Computed values

GGA-PBEsol predicts that PtCo<sub>4</sub>Ir<sub>2</sub> [Imm2] has a lowest optical phonon at the zone centre (negative if imaginary) of 76.51 cm⁻¹.

PET-OMAD-S (machine-learned potential) gives Y3PBi2 [P-3m1] a lowest optical phonon at the zone centre (negative if imaginary) of 69.15 cm⁻¹.

PET-OMat-S (machine-learned potential) gives Ga<sub>3</sub>Fe<sub>7</sub> [C2/m] a lowest optical phonon at the zone centre (negative if imaginary) of 89.75 cm⁻¹.

PET-MAD-S 1.6 (machine-learned potential) predicts that SnCdS<sub>2</sub> [P6<sub>3</sub>mc] has a lowest optical phonon at the zone centre (negative if imaginary) of 19.85 cm⁻¹.

GGA-PBEsol predicts that AlTi<sub>4</sub>SiN<sub>2</sub> [P-6m2] has a lowest optical phonon at the zone centre (negative if imaginary) of 114.5 cm⁻¹.

DFT-LDA gives Sn3S4Se2 [C2/m] a lowest optical phonon at the zone centre (negative if imaginary) of 58.27 cm⁻¹.

GGA-PBEsol gives V<sub>4</sub>N<sub>2</sub>PAs [P-6m2] a lowest optical phonon at the zone centre (negative if imaginary) of 121.7 cm⁻¹.

PET-MAD-S 1.6 (machine-learned potential) predicts that VZrHf<sub>2</sub>N<sub>4</sub> [R3m] has a lowest optical phonon at the zone centre (negative if imaginary) of 91.64 cm⁻¹.

GGA-PBEsol gives Pd<sub>2</sub>RuSc<sub>3</sub> [P4/mmm] a lowest optical phonon at the zone centre (negative if imaginary) of 82.18 cm⁻¹.

AM05 gives Mg<sub>2</sub>Sr<sub>3</sub> [P4/mmm] a lowest optical phonon at the zone centre (negative if imaginary) of 40.25 cm⁻¹.

GGA-PBEsol predicts that Sn<sub>2</sub>Au<sub>3</sub>Sb<sub>2</sub> [C2/m] has a lowest optical phonon at the zone centre (negative if imaginary) of 30.58 cm⁻¹.

PET-OMat-S (machine-learned potential) predicts that Zr<sub>4</sub>N [Cmce] has a lowest optical phonon at the zone centre (negative if imaginary) of 72.63 cm⁻¹.

r2SCAN meta-GGA gives Sn<sub>2</sub>Ni<sub>3</sub>CuSb [Cm] a lowest optical phonon at the zone centre (negative if imaginary) of 84.00 cm⁻¹.

GGA-PBEsol predicts that IrFe<sub>8</sub> [I4/mmm] has a lowest optical phonon at the zone centre (negative if imaginary) of 108.3 cm⁻¹.

GGA-PBEsol gives Y2RuCo [Fm-3m] a lowest optical phonon at the zone centre (negative if imaginary) of 142.3 cm⁻¹.

EAM (force field) gives CuFe<sub>2</sub>Zr<sub>3</sub> [P4/mmm] a lowest optical phonon at the zone centre (negative if imaginary) of 106.3 cm⁻¹.

PET-OMAD-S (machine-learned potential) gives BeK<sub>2</sub>Rb<sub>2</sub>As<sub>2</sub> [R-3m] a lowest optical phonon at the zone centre (negative if imaginary) of 32.44 cm⁻¹.

GGA-PBEsol gives ZnCaO<sub>2</sub> [Pnma] a lowest optical phonon at the zone centre (negative if imaginary) of 55.41 cm⁻¹.

GGA-PBEsol gives Ni<sub>3</sub>Fe<sub>2</sub>Mn [Amm2] a lowest optical phonon at the zone centre (negative if imaginary) of 166.3 cm⁻¹.

GGA-PBEsol predicts that Ga<sub>4</sub>InNAs<sub>4</sub> [Cm] has a lowest optical phonon at the zone centre (negative if imaginary) of 46.73 cm⁻¹.

PET-OMat-S (machine-learned potential) gives TaTi<sub>5</sub> [P-62m] a lowest optical phonon at the zone centre (negative if imaginary) of 70.03 cm⁻¹.

MACE-MPA-0 (machine-learned potential) gives GaZn<sub>2</sub>Ag [P4/mmm] a lowest optical phonon at the zone centre (negative if imaginary) of 70.42 cm⁻¹.

bond-order (force field) gives Zn<sub>4</sub>CdTe<sub>5</sub> [I-4] a lowest optical phonon at the zone centre (negative if imaginary) of 76.29 cm⁻¹.

GGA-PBEsol predicts that HfYN<sub>2</sub> [R-3m] has a lowest optical phonon at the zone centre (negative if imaginary) of 141.3 cm⁻¹.